HSE06 hybrid DFT run on an O vacancy with added N near the interface of Al2O3 on Ga-terminated GaAs(001), 0.1 Å into the amorphous Al2O3 from interface 1, the upper cation-terminated (001) face of GaAs against Al2O3 (remark: one site in one model; includes a wider rearrangement of the stack; not checked against measurements) finished: binding energy of N relative to a free N atom (positive if bound), charge state 0 before and after binding = 4.97 eV